Computed values

otherwise H-covered Si(001) with a (2×1) reconstruction, reaction Ge2H6(g) → Ge2H5* + H* (dissociative adsorption) at neighbouring atoms of two dimers in one row (bare Si and bare Si), 2.36 nm² supercell; transition-state theory on rev-vdW-DF2//r2SCAN+rVV10 (remark: r2SCAN+rVV10 missed its lab check on barriers; the saddle may be that of another motion); log rate (base 10, s⁻¹ per free site) with the gas at 1 Torr as the initial state, at 600 °C: 4.4; log rate (base 10, s⁻¹ per free site) with the gas at 1 Torr as the initial state, at 800 °C: 3.9; log rate (base 10, s⁻¹ per free site) with the gas at 1 Torr as the initial state, at 1000 °C: 3.6
low-cristobalite SiO2(101) with 4.9 single silanol groups per square nanometre, reaction O-H* + Si(nPr)Cl3 → O-SiCl3* + C3H8 (first ligand exchange), 1.63 nm² supercell; transition-state theory on ωB97M-V//r2SCAN+rVV10 (remark: r2SCAN+rVV10 missed its lab check on barriers); log rate (base 10, s⁻¹ per free site) with the gas at 1 Torr as the initial state, at 100 °C: -20.4; log rate (base 10, s⁻¹ per free site) with the gas at 1 Torr as the initial state, at 200 °C: -16.4; log rate (base 10, s⁻¹ per free site) with the gas at 1 Torr as the initial state, at 300 °C: -13.7; log rate (base 10, s⁻¹ per free site) with the gas at 1 Torr as the initial state, at 400 °C: -11.8; log k (base 10, s⁻¹) referenced to the adsorbed state, T = 100 °C: -15.4; log k (base 10, s⁻¹) referenced to the adsorbed state, T = 200 °C: -9.7